First-principles data

Calculations on a neutral La vacancy in LaAg5 in F-43m (24-atom cell) with OFR2 yield a density of states within about 0.4 eV of the Fermi level of 0.486 states/eV per atom.
With PET-OMat-S (machine-learned potential), we obtain for BiSb3Y4Zr4 in Amm2 a transverse speed of sound in a polycrystal of 2.368 km/s and an elastic Debye temperature of 266.3 K.
Calculations on Al2CoCuRu2 in P4/mmm with DFT-PBEsol yield a lowest optical phonon at the zone centre (negative if imaginary) of 130.6 cm⁻¹.
With DFT-r2SCAN, we obtain for the (0001) surface of Sc4HfAl2 in R-3m (21.8 Å film) a surface energy of 1.28 J/m².
With DFT-PBEsol, we obtain for NiCu2Al3 in P4/mmm (remark: without LO-TO splitting) a highest zone-center phonon frequency of 351 cm⁻¹.
Calculations on Ag2BGaO4 in I-4 with DFT-PBEsol yield a formation energy of -1.37 eV per atom.
With optB88-vdW, we obtain for neutral antisite Nb on the Zr sublattice in ordered ZrTa0.5Nb0.5Te4 in P-3m1 (36-atom cell, from the pure elements) (remark: doubtful: it includes the strain energy of another functional's geometry) a formation energy of 1.52 eV.
Calculations on InZnZr2 in Pmmm with DFT-PBEsol yield a volume of 19.4 Å³ per atom.
Calculations on Ir substituting for As in silver tetrathioarsenate (Ag3AsS4) in Pmn2_1 (1 in 4) with GW (G₀W₀@HSE06) (remark: doubtful) yield a calculated widest gap near the Fermi level of 1.302 eV and a calculated gap between filled and empty levels of 1.302 eV.
Calculations on Ag substituting for Pd in Ni2PdSc in P4/mmm (1 in 8) with DFT-r2SCAN (remark: doubtful: the average over energy may be far from the value at the Fermi level itself, and can even change the other way) yield a spin polarisation near the Fermi level of -53.30 %.
Calculations on Ni substituting for Ga in Ga2O5Si in Cmcm (25% Ni) with evGW0@r2SCAN (remark: doubtful) yield a calculated widest gap near the Fermi level of 2.111 eV.
With SOGGA, we obtain for neutral antisite Zn on the Al sublattice in AlZn3 in P4/mmm (32-atom cell, Al-rich) (remark: doubtful) a formation energy of -0.11 eV.
With DFT-PBEsol, we obtain for MgHgPbSiP4 in I-4 a hole mass (harmonic mean over directions) of 0.220 m_e, a shear modulus (Hill average) of 28.68 GPa, a Young's modulus (Hill average) of 75.14 GPa, an elastic constant C11 of 89.49 GPa, an elastic constant C12 of 52.97 GPa and an elastic constant C13 of 53.74 GPa.
Calculations on Pd substituting for Al (next to 8 Al and 4 Ti) in r-Al2Ti (1 in 16) with MACE-MPA-0 (machine-learned potential) yield a substitution energy of -0.75 eV.
With SOGGA, we obtain for the (100) surface of BeAg2SnTe4 in I-42m (15.1 Å film) an electron affinity of 4.45 eV.
Calculations on a sheet of Hf2PtS3Se3 in Cm (1 layer) with r2SCAN+rVV10 yield a calculated smallest direct gap of 1.250 eV.